tetragonal TiZr$_4$Hf$_2$Sc (space group P4/mmm), neutral antisite Sc on the Hf sublattice (ScHf) (next to 4 Ti and 8 Zr), 32-atom host supercell, chemical potentials taken from the elemental phases; r2SCAN+SOC (remark: doubtful: it includes the strain energy of another functional's geometry); defect formation energy: 0.0 eV
orthorhombic Ga$_5$InSc$_6$ (space group Immm), neutral vacancy on the Sc sublattice (VSc) (next to 6 Ga, 2 In and 6 Sc), 24-atom host supercell, chemical potentials taken from the elemental phases; HSE06 (remark: doubtful: it includes the strain energy of another functional's geometry); defect formation energy: 0.8 eV
triclinic BiScS$_2$ (space group P1), neutral vacancy on the S sublattice (VS) (site 4 of 4), 32-atom host supercell, chemical potentials taken from the elemental phases; r2SCAN (remark: doubtful: a reported test of magnetic order or of stability may not show what is said of it); defect formation energy: 3.2 eV
tetragonal PdCo$_4$Se$_8$ (space group I$\bar{4}$m2), neutral vacancy on the Co sublattice (VCo), 26-atom host supercell, chemical potentials taken from the elemental phases; r2SCAN; defect formation energy: 2.2 eV
Ti4RuNi3Si4 (space group Pm), neutral Si vacancy (site 4 of 4), 24-atom cell, from the pure elements; r2SCAN+SOC; defect formation energy: 3.7 eV
Cd4SSe2Te (space group Pma2), neutral Te-on-Se antisite (site 2 of 2), 32-atom cell, from the pure elements; PBEsol; defect formation energy: 0.4 eV
cubic Rh$_4$LaMg (space group F$\bar{4}$3m), neutral antisite Rh on the Mg sublattice (RhMg), 24-atom host supercell, chemical potentials taken from the elemental phases; r2SCAN; defect formation energy: 2.1 eV
W2Mo13 (space group P-1), neutral Mo vacancy (site 6 of 7), 30-atom cell, Mo-rich; r2SCAN; defect formation energy: 3.3 eV
orthorhombic AlZr$_3$S (space group Cmcm), neutral interstitial Al (Al$_\text{i}$), 30-atom host supercell, chemical potentials taken from the elemental phases; r2SCAN; defect formation energy: 2.2 eV
Cu2MnGaSe4 (space group I-42m), neutral Ga-on-Cu antisite, 32-atom cell, from the pure elements; PET-OMat-S (machine-learned potential); defect formation energy: -0.9 eV
cubic PtCo$_2$Te$_4$ (space group Fd$\bar{3}$m), neutral antisite Pt on the Co sublattice (PtCo), 28-atom host supercell, chemical potentials taken from the elemental phases; PBEsol; defect formation energy: -0.3 eV
monoclinic ZrHfSe$_3$Te (space group Pm), neutral interstitial Hf (Hf$_\text{i}$), 24-atom host supercell, chemical potentials taken from the elemental phases; SCAN+rVV10 (remark: doubtful: it includes the strain energy of another functional's geometry); defect formation energy: -0.8 eV
monoclinic AlGa$_3$N$_3$P (space group Pm), neutral vacancy on the Ga sublattice (VGa) (site 1 of 3), 32-atom host supercell, chemical potentials taken from the elemental phases; HSE06 (remark: doubtful: it includes the strain energy of another functional's geometry); defect formation energy: 4.7 eV
Ga4AsBi3 (space group P-43m), neutral Bi-on-As antisite, 32-atom cell, from the pure elements; PET-OMat-S (machine-learned potential); defect formation energy: 0.5 eV
trigonal PdScP (space group P31m), neutral antisite Sc on the Pd sublattice (ScPd), 27-atom host supercell, chemical potentials taken from the elemental phases; SevenNet-0 (machine-learned potential); defect formation energy: 0.1 eV
monoclinic Ti$_2$Zr$_3$Hf$_3$N$_8$ (space group Cm), neutral vacancy on the Zr sublattice (VZr) (site 2 of 3), 48-atom host supercell, chemical potentials taken from the elemental phases; r2SCAN+D3(BJ)-ATM; defect formation energy: 2.4 eV